DFT results

| Compound | System | Functional | Remark | Result |
|---|---|---|---|---|
| adsorbed zinc cluster of 5 atoms on the clean Ti-terminated TiN(111) surface | energetically best mounded or standing shape | GGA-PBEsol | the slab's magnetism may be an artefact | r_min(Zn-Zn) within the cluster 2.48 angstrom; shortest interatomic distance to Ti in the surface 2.54 angstrom; cluster net charge from Bader analysis -1.91 e; total Hirshfeld spin moment of the cluster 0.0 μ_B; cluster–support adhesion energy, E_adh (gas-phase cluster fixed in the adsorbed geometry as reference, positive for binding) 7.75 eV |
| cluster of 4 Zn atoms on W(110) | energetically best mounded or standing shape | r²SCAN+rVV10 | - | r_min(Zn-Zn) within the cluster 2.46 angstrom; shortest interatomic distance to W in the surface 2.62 angstrom; cluster net charge from Bader analysis -0.23 e; total Hirshfeld spin moment of the cluster 0.0 μ_B; cluster–support adhesion energy, E_adh (gas-phase cluster fixed in the adsorbed geometry as reference, positive for binding) 6.18 eV |
| cluster of 6 Zn atoms on the bare (0001) surface of α-Al2O3 | energetically best mounded or standing shape | r²SCAN+rVV10 | - | r_min(Zn-Zn) within the cluster 2.43 angstrom; shortest interatomic distance to O in the surface 2.10 angstrom; cluster net charge from Bader analysis 0.34 e; total Hirshfeld spin moment of the cluster 0.0 μ_B; cluster–support adhesion energy, E_adh (gas-phase cluster fixed in the adsorbed geometry as reference, positive for binding) 4.66 eV |